Computed values

HfZr2 (P6/mmm) was studied in r²SCAN, where its average volume per atom equals 22.6 A^3/atom.
TiNb5Ni2Si6 (Imm2) was studied in r²SCAN, where its average volume per atom equals 14.9 A^3/atom.
Hf9Pb2C8 (R-3m) was studied in r2SCAN+rVV10, where its mass density equals 12.61 g/cc, its E_compound − E_competing phases equals 36 meV per atom, its cohesive energy equals 7.70 eV/atom and its DOS at EF equals 0.39 per eV per atom.
Within GGA-PBE, the dimerized H3CO–Si(O)(O)–Si–CH3 surface strained by +0.5% is found to have an energy cost of strain and steric crowding of 0.78 eV per dimer.
Within RPBE, NdRuSi (001) (P4/nmm) is found to have an Ead of N using RPBE of -0.81 eV.
Within r²SCAN, barium carbodiimide (I4/mcm) is found to have a Wulff-shape surface energy Σγ_hkl A_hkl/ΣA_hkl of 0.54 J m-2, a fractional area of the dominant set of symmetry-equivalent faces on the Wulff polyhedron of 68 %, a Wulff shape flatness of 1.29, an elongation of the equilibrium morphology of 1, a Wadell sphericity of the Wulff polyhedron of 0.91 and an E_f of a 5 nm nanoparticle of -0.868 eV/atom.
Within HSE, macedonite (lead titanium oxide) is found to have a calculated bandgap of 3.06 eV.
AlGaSeTe (010) (Fmmm) was studied in r2SCAN+D4, where its surface formation energy equals 0.20 J m-2.